Calculated properties

Formula	Space group	Functional	Density ρ [g/cc]	Energy relative to the most stable decomposition products [meV per atom]	Cohesive energy [eV/atom]	DOS at EF [per eV per atom]
Cu₅Zn₄Ga	#123	r²SCAN	8.57	28	2.91	0.23